Simulation summary

Compound & Symmetry & Case & Functional & Remark & Result \\
\hline
cation-codoped polar orthorhombic HfO$_2$ containing Y (6.25% of cation sites) and Nb (6.25% of cation sites) & - & at zero stress, single quasirandom Hf$_{28}$Y$_2$Nb$_2$O$_{64}$ supercell without domain walls, tensor axes: 1 long axis, 3 along P (P = 0 in fluorite) & r2SCAN & not checked against measurements & elastic constant C44 92 GPa; elastic constant C55 88 GPa; elastic constant C66 129 GPa \\
amorphous InGaZnO$_4$ bearing 6.9 OH groups per square nanometer & - & Al atom (in AlClHO; bonded to O and Cl, and to 2 O of the surface) of the adsorbed product of the step O-AlCl2* + H2O → O-AlCl(OH)* + HCl (earlier: AlCl3 monomer binds at O-H and loses Cl as HCl), adsorbed at a surface density of 0.86 × 10¹⁴ per cm² & r2SCAN ΔSCF on r2SCAN+rVV10 geometries & its lab check passed, but had no case like this; one small patch, and a learned potential made the glass; the surface is metastable, as it has a lower form; its calibration, in a metal, may not carry over; the product may have lower forms & core-level Al 2p3/2 binding energy (from the vacuum level of the adsorbate-free surface, calibrated to one measured line) 78.57 eV \\
the gas-phase dissociative ionization e⁻ + RuOCl3 → RuOCl2⁺ + Cl + 2 e⁻ & - & - & ωB97M-V//ωB97X-D3(BJ) & not checked against measurements & thermochemical threshold energy at 0 K 12.14 eV \\
gas-phase dissociative electron attachment e⁻ + SiH(vinyl) → Si(vinyl)⁻ + H & - & - & B2GP-PLYP-D3(BJ)//ωB97X-D3(BJ) & not checked against measurements & thermochemical threshold energy at 0 K 2.13 eV \\
the gas-phase dissociative electron attachment e⁻ + TeCl(NHMe) → TeCl⁻ + NHMe & - & - & CCSD(T)//ωB97X-D3(BJ) & not checked against measurements & thermochemical threshold energy at 0 K -0.11 eV \\
isolated Bi atom adsorbed on the clean α-Al$_2$O$_3$(0001) surface & - & not reacted with the substrate & rev-vdW-DF2 & the same calculation in r2SCAN+rVV10 missed its lab check & binding energy against the free atom (positive if bound) 1.10 eV \\
a-InZnO (In:Zn = 1:1) & - & O atom (bonded to 2 In and 2 Zn; 3.37 Å from the defect) at interstitial H (charge -1; as H on metal; nearest metals In at 2.0 Å, In at 2.0 Å, Zn at 2.8 Å, In at 2.9 Å and In at 3.8 Å) & r2SCAN & not checked against measurements; a learned potential made the glass; usually not the lowest form at this charge; without the cell's charged background, about 0.2 eV higher per unit of positive charge; with the core hole its sign may differ & initial-state O 1s binding-energy shift (relative to its element's mean in the defect-free film) 0.34 eV; initial-state O 1s binding-energy shift (relative to the same atom without the defect) 0.01 eV \\
dissociation of adsorbed cyclo[C(C(C)(CH$_2$))CCHC(CH$_3$)(O)CHCH] into cyclo[C(C(C)(CH$_2$))CCC(CH$_3$)(O)CHCH]* and H* on Ru(10$\bar{1}$1) & - & - & harmonic transition-state theory on RPBE//rev-vdW-DF2 & - & log10 of the forward rate constant in s⁻¹ (200 °C) 7.9; log10 of the forward rate constant in s⁻¹ (300 °C) 8.9; log10 of the forward rate constant in s⁻¹ (400 °C) 9.6; log10 of the backward rate constant in s⁻¹ (300 °C, per site at unit coverages) 7.1 \\
2H-WSe$_2$ & - & C$_\text{Se}$ & DD-RSH-CAM & - & transition level above valence band (0/-1) 0.84 eV; transition level below conduction band (0/-1) 0.67 eV \\
amorphous SiO2 with 4.1 OH per nm² & - & reaction O-SiHMe2* + H2O → O-SiMe2(OH)* + H2 (co-reactant's ligand exchange; following O-H* + SiH2Me2 → O-SiHMe2* + H2; the grafted Si is bonded to one O of the surface), 1.45 nm² cell & ωB97M-V//r2SCAN+rVV10 & r2SCAN+rVV10 missed its lab check on barriers; one patch of a glass that a learned potential made & activation barrier (from the adsorbed state) 1.49 eV; transition-state energy (relative to the separated reactants) 0.99 eV; reverse barrier (from the adsorbed products) 2.29 eV \\
reaction of Pt(CH$_2$CHCH$_2$)$_2$ with HCl to form Pt(CH$_2$CHCH$_2$)Cl and CH$_3$CHCH$_2$ in the gas phase & - & - & CCSD(T)//ωB97X-D3(BJ) & the same calculation in ωB97M-V missed its lab check on activation energies; a lower saddle may exist; its basis overbinds saddles with such heavy atoms, so the barrier is probably too low & activation enthalpy at 298 K (from separated reactants, singlet path) 80.8 kJ/mol \\
monoclinic ZrO$_2$ & P2$_1$/c, #14 & V$_\text{Zr}$, charge -3, spin 1/2, about C1 symmetry, nucleus: O with 2 Zr at 2.06 to 2.12 Å and 1 O at 2.20 Å, with the most spin & HSE06 & this charge is never the stable one & net p spin on the atom (in its PAW sphere) 0.651 electrons \\
the gas-phase dissociation Hf(iPr)Cl3 → HfCl3 + iPr & - & - & PBE0-D3(BJ)//ωB97X-D3(BJ) & not checked against measurements & bond dissociation energy at 0 K 2.93 eV \\
Pt & Fm-3m & free-standing 1.26 nm diameter [110] nanowire, 23 atoms per repeat & PBEsol & - & density of states at the Fermi level 1.59 states/(eV atom) \\
hawleyite (CdS) & - & Er$_\text{Cd}$ & DD-RSH-CAM & a further charge may be stable; this method missed its lab check & highest stable charge 1 e; lowest stable charge 0.00 e \\
(Al, Cl) co-doped rutile TiO$_2$ with 1 Al replacing Ti and 1 Cl replacing O in 8 formula units & - & most stable configuration found, cell and ions fully relaxed, Cm symmetry, ideal rutile axes (a ≤ b) & PBEsol on r2SCAN+rVV10 geometries & this method missed its lab check & optical permittivity along a 6.20; optical permittivity along b 6.20; optical permittivity along c 7.35 \\
a-InGaO (In:Ga = 1:1) & - & O atom (bonded to 3 Ga; 3.81 Å from the defect) at interstitial H (charge +1; as a hydroxyl; nearest metals In at 2.7 Å, Ga at 2.7 Å, In at 2.7 Å, Ga at 2.8 Å and In at 2.9 Å) & LAK on r2SCAN geometries & such values missed their lab check; a learned potential made the glass; includes a lasting rearrangement of the glass & quadrupole coupling C_Q of ¹⁷O 5.96 MHz \\
HfSiO4 & I41/amd & interstitial H next to interstitial H, in its lowest form at each charge & HSE06 & the pair may not be bound; not checked against measurements & change in formation energy at a hydrostatic volume change of -1.5% (charge +2, Fermi level at the valence band top) 94 meV; change in formation energy at a hydrostatic volume change of +1.5% (charge +2, Fermi level at the valence band top) -94 meV; change in formation energy at -2% biaxial strain in the (001) plane (charge +2, Fermi level at the valence band top) 154 meV; change in formation energy at +2% biaxial strain in the (001) plane (charge +2, Fermi level at the valence band top) -137 meV; change in formation energy at -1% strain under uniaxial stress along [100] in the most favourable orientation (charge +2, Fermi level at the valence band top) -30 meV; change in formation energy at +1% strain under uniaxial stress along [100] in the most favourable orientation (charge +2, Fermi level at the valence band top) -107 meV \\
SiOC(CH$_3$)(CHC(CH$_3$)(O)) on the Ni/Si termination of NiSi(111) & - & - & optB88-vdW//rev-vdW-DF2 & the same calculation in rev-vdW-DF2 missed its lab check; the surface itself rearranges & formation energy (against CH4(g), H2O(g), SiH4(g) and H2(g)) 2.86 eV \\
gaseous OsMe⁻ & - & triplet, anion of: methylosmium & PBE0-D3(BJ)//ωB97X-D3(BJ) & the singlet is spin-contaminated, so the true gap is probably about twice this; a ground state's spin is unsure & electronic energy of the singlet relative to the triplet 0.45 eV \\
CuHfSi$_2$ & P4/nmm, #129 & at the r2SCAN equilibrium geometry & HSE06 + Boltzmann transport with a constant mean free path & the same calculation in r2SCAN missed its lab check & ordinary weak-field Hall coefficient at 295 K (negative if electron-like) (field along a) 6.63 ×10⁻¹⁰ m³/C; ordinary weak-field Hall coefficient at 295 K (negative if electron-like) (field along c) 1.98 ×10⁻¹⁰ m³/C; ordinary weak-field Hall coefficient at 295 K (negative if electron-like) (averaged over directions) 5.08 ×10⁻¹⁰ m³/C \\
borophosphosilicate glass (Si$_{28}$B$_6$P$_4$O$_{75}$, B:P:Si = 3:2:14) & - & reaction B-O + HCl → B-Cl + H-O of one molecule with one B-O bond, at one 1.37 Å bond of the attacked BO3 unit, selected for low transition-state energy, the leaving O bridging 1 B and 1 Si at an angle of 127° & transition-state theory on r2SCAN+rVV10 & not checked against measurements; the glass is a bond-switching model; may be several orders of magnitude too high; the attacked bond doesn't fully break; no tunnelling or back reaction & log10 of the rate constant in s⁻¹ (once the molecule is beside the bond, 25 °C) -2.6; log10 of the rate per bond in s⁻¹ (in equilibrium with the gas at 1 bar, 25 °C) -6.5 \\
gaseous pyridine & - & N atom (bonded to 2 C), in the isolated-molecule limit & r2SCAN ΔSCF on r2SCAN+rVV10 geometries & - & core-level N 1s binding energy (from the vacuum level, calibrated to one measured line) 404.58 eV; core-level N 1s binding-energy shift (relative to N bonded to 3 H in gaseous NH3) -0.94 eV; initial-state part of the N 1s shift (relative to N bonded to 3 H in gaseous NH3) 0.59 eV; final-state (screening) part of the N 1s shift (relative to N bonded to 3 H in gaseous NH3) -1.53 eV \\
YAgPb & P-62m & r2SCAN structure & r2SCAN with spin–orbit coupling & - & ballistic conductance per area (across the (0001) plane) 0.0851 ×10¹⁵ S/m²; ballistic conductance per area (across the (10-10) plane) 0.0529 ×10¹⁵ S/m²; ballistic conductance per area (across the (11-20) plane) 0.0516 ×10¹⁵ S/m²; ballistic conductance per area (across the (10-11) plane) 0.0791 ×10¹⁵ S/m² \\
Ru (single atom) / free-standing pristine 1L 1T-HfSe$_2$ & - & adsorption site, 48-atom periodic sheet & r2SCAN+rVV10 & - & highest filled level relative to the vacuum (on the atom's side) -5.52 eV; lowest empty level relative to the vacuum (on the atom's side) -4.72 eV \\
GaP & F$\bar{4}$3m, #216 & S_P at the (111) CTB, rotational twin, charge state +1 & r2SCAN (VASP) & not checked against measurements; uncertain by about 0.005 eV from the potential step across the fault & segregation energy (on the site nearest the fault plane, negative if bound, from the side of the polar fault on which the guest's energy is lower) -0.020 eV \\
HI(ads) + O(ads) → OH(ads) + I(ads) on Al/Rh-terminated RhAl(110) & - & - & rev-vdW-DF2 & not checked against measurements & reaction energy (each species adsorbed separately) -1.47 eV \\
gaseous RuH(PF3)4 & - & name: hydridotetrakis(trifluorophosphine)ruthenium & ωB97M-V//ωB97X-D3(BJ) & - & Ru 4d share of the extra electron's orbital in the relaxed anion 47 %; P 3p share of the extra electron's orbital in the relaxed anion 24 %; P 3s share of the extra electron's orbital in the relaxed anion 12 %; F 2p share of the extra electron's orbital in the relaxed anion 10 %; share of the extra electron's orbital in the relaxed anion that lies outside the free atoms' occupied shells 6 %; root-mean-square radius of the extra electron's orbital in the relaxed anion 1.8 Å \\
gaseous SiCl2(NiPr2) & - & name: dichloro(diisopropylamido)silicon & B2GP-PLYP-D3(BJ)//ωB97X-D3(BJ) & not checked against measurements & vertical ionization energy 7.41 eV; adiabatic ionization energy 6.31 eV; vertical electron affinity 1.03 eV; adiabatic electron affinity 2.24 eV; anion vertical detachment energy 3.09 eV \\
NH$_3$-mediated Ta–O bond scission in the Ta$_2$O$_5$ model cluster TaO(OH)$_2$-OTaO(OH)$_2$ in water & - & 3 extra explicit H2O, [etchant] = 1 M, incoming ligand coordinates to the metal first & ωB97M-V/SMD//B3LYP-D4 & this method missed its lab check; includes the metal's uptake of water; the metal may hold too few waters; forms with a further bridge, which can be much lower, were left out & Gibbs energy of the reactant complex relative to the separated reactants (25 °C) -79.2 kJ/mol; Gibbs energy of the first transition state relative to the separated reactants (Ta-N forms, 25 °C) -20.1 kJ/mol; Gibbs energy of the intermediate relative to the separated reactants (with the bond whole and a new group other than water on the metal, 25 °C) -82.7 kJ/mol; Gibbs energy of the second transition state relative to the separated reactants (Ta-O breaks, 25 °C) -15.3 kJ/mol; Gibbs energy of the product complex relative to the separated reactants (25 °C) -48.6 kJ/mol \\
gas-phase reaction NbEtF4 → NbF4 + Et & - & - & a collision-limit estimate on r2SCAN-D4//PBE0-D3(BJ) & not checked against measurements & log10 of an upper bound on the high-pressure rate constant in s⁻¹ (200 °C) -4.1; log10 of an upper bound on the high-pressure rate constant in s⁻¹ (300 °C) 0.1; log10 of an upper bound on the high-pressure rate constant in s⁻¹ (400 °C) 3.0 \\
elementary step CH$_2$C(CH)N* + * → CH$_2$CCH* + N* on θ-CuAl$_2$(001) with Al termination & - & - & RPBE//rev-vdW-DF2 & the surface itself rearranges & activation barrier from the adsorbed reactant 1.37 eV \\